DFT results

## α-aluminum(III) oxide (space group R3̄c, #167), germanium–germanium defect pair (GeAl–GeAl), charge -1, spin 1/2, about C1 symmetry, nucleus: O with 2 Al at 1.80 to 1.92 Å and 2 Ge at 1.90 to 2.15 Å, 1.9 Å from the atom with the most spin
PBEsol on HSE06 geometries results
remark: this charge is never the stable one
isotropic ¹⁷O hyperfine coupling a: -27.5 MHz
axial ¹⁷O hyperfine coupling b (A∥ = a + 2b): -10.5 MHz
quadrupole coupling eQVzz/h of ¹⁷O: 3.73 MHz
net spin on the atom (in its Voronoi cell): 0.063 electrons

## monoclinic HfO2 (space group P21/c), La on Hf's site next to W on Hf's site, charge 0, spin 1/2, about C1 symmetry, nucleus: O with 1 W at 2.08 Å and 3 Hf at 2.18 to 2.29 Å, 2.08 Å from the atom with the most spin
HSE06 hybrid DFT results
isotropic ¹⁷O hyperfine coupling a: 0.43 MHz
axial ¹⁷O hyperfine coupling b (A∥ = a + 2b): -4.33 MHz
quadrupole coupling eQVzz/h of ¹⁷O: -2.38 MHz
field-gradient asymmetry η: 0.49
net spin on the atom (in its Voronoi cell): 0.031 electrons
net p spin on the atom (in its PAW sphere): 0.008 electrons

## ordered Hf₀.₅Zr₀.₅O₂ (space group Pc, #7), magnesium–fluorine defect pair (MgHf–FO), polar orthorhombic phase, Hf and Zr in alternate (001) planes, charge 0, spin 1/2, on the O site with 1 Hf and 2 Zr at a mean 2.11 Å, about C1 symmetry, nucleus: O with 2 Zr at 2.05 to 2.15 Å and 1 Hf at 2.13 Å, 2.78 Å from the atom with the most spin
PBEsol on HSE06 geometries results
remark: this charge is never the stable one
isotropic ¹⁷O hyperfine coupling a: -3.91 MHz
axial ¹⁷O hyperfine coupling b (A∥ = a + 2b): -4.33 MHz
quadrupole coupling eQVzz/h of ¹⁷O: 1.88 MHz
net spin on the atom (in its Voronoi cell): 0.025 electrons

## β-gallium sesquioxide (space group C2/m, #12), zinc–germanium defect pair (ZnGa–GeGa), charge +1, spin 1/2, on the Ga site with 4 O at a mean 1.84 Å and the Ga site with 4 O at a mean 1.84 Å, about C1 symmetry, nucleus: O with 2 Ga at 1.91 to 2.03 Å and 1 Zn at 2.01 Å, with the most spin
DD-PBE0 on HSE06 geometries results
isotropic ¹⁷O hyperfine coupling a: -71.1 MHz
axial ¹⁷O hyperfine coupling b (A∥ = a + 2b): -114 MHz
quadrupole coupling eQVzz/h of ¹⁷O: -10.0 MHz
net spin on the atom (in its Voronoi cell): 0.730 electrons